We ran r²SCAN ΔSCF on r²SCAN+rVV10 geometries on a surface Mg atom (bonded to 5 O, and to N of the adsorbate; 0.1 Å above the adsorbate-free surface's top heavy atom; one of 2 alike) beside intact adsorbed SiMe2(NMe2)2 on bare MgO(100) surface (surface coverage 0.71 nm⁻²) (remark: its lab check passed, but had no case like this) and found that its ΔEB(Mg 2p3/2) relative to the substrate line is 0.49 eV, its Mg 2p3/2 CLS in the initial-state approximation, relative to the substrate peak is 0.37 eV and its Mg 2p3/2 XPS shift due to final-state effects, measured from the substrate's own peak is 0.12 eV.
When a Mg atom (in C5H5Mg; bonded to 3 C, and to 2 N of the surface) of the adsorbed product of the step N-H* + MgCp2 → N-Mg(C5H5)* + CpH on AlN(10-10) with one NH2 adsorbed at each top-layer Al site and one H at each top-layer N site (surface coverage 1.08 nm⁻²) is calculated with HSE06 ΔSCF on r²SCAN+rVV10 geometries (remark: not checked against measurements; the product may have lower forms), the Mg 2p3/2 core-level binding-energy shift relative to Mg with 10 C neighbours in gaseous bis(cyclopentadienyl)magnesium is -1.66 eV.